Simulation summary

Calculations on the reaction N2H4* → 2 NH2* on Ru(0001) precovered with 1.3 chd per nm² (1.59 nm² cell, chd: 1,3-cyclohexadiene) with harmonic transition-state theory on r2SCAN+rVV10//rev-vdW-DF2 (remark: the same calculation in rev-vdW-DF2 missed its lab check on clean surfaces' barriers; the search may have missed a lower arrangement of the layer; any barrier to entering the layer is left out) yield a log10 of the unblocked reaction probability per gas-surface encounter at 300 °C (no blocking by the layer) of 0.0.
With harmonic transition-state theory on optB88-vdW//rev-vdW-DF2, we obtain for the conversion of adsorbed N2H4 to 2 NH2 adsorbates on acac/Ir(211) at a surface ligand density of 1.6 nm⁻² (1.82 nm² cell, acac: acetylacetonate) (remark: the same calculation in rev-vdW-DF2 missed its lab check on clean surfaces' barriers; the layer has a lower arrangement that the search missed; the layer rearranges into a higher form than its reference, and a lower one may exist; the search may have missed a lower arrangement of the layer; any barrier to entering the layer is left out) a log10 of the unblocked reaction probability per gas-surface encounter at 300 °C (no blocking by the layer) of 0.0.
Calculations on the reaction MoCp(CO)2(NO)* → MoCp(CO)(NO)* + CO* on Mo(110) precovered with 4.6 NH per nm² (1.75 nm² cell) with harmonic transition-state theory on r2SCAN+rVV10//rev-vdW-DF2 (remark: the same calculation in rev-vdW-DF2 missed its lab check on clean surfaces' barriers; may be too fast, as any rise to the separated fragments isn't counted) yield a log10 of the unblocked reaction probability per gas-surface encounter at 300 °C (no blocking by the layer) of 0.0.